{"compound": "AgAsS2", "space_group": "P21/c", "method": "r²SCAN+rVV10", "average Bader volume of Ag [Å3]": 22.6, "average Bader volume of As [Å3]": 20.3, "average Bader volume of S [Å3]": 25.2}
{"compound": "D023 HfAl3", "space_group": "I4/mmm", "method": "r2SCAN", "average Bader volume of Hf [Å3]": 17.0, "average Bader volume of Al [Å3]": 16.8}
{"compound": "MgCd₄O₅", "space_group": "I4/m, no. 87", "method": "r2SCAN", "average Bader volume of Mg [Å3]": 5.0, "average Bader volume of Cd [Å3]": 13.7, "average Bader volume of O [Å3]": 12.8}
{"compound": "Ba₅P₂", "space_group": "C2/c, no. 15", "method": "r²SCAN+rVV10", "average Bader volume of Ba [Å3]": 38.9, "average Bader volume of P [Å3]": 41.5}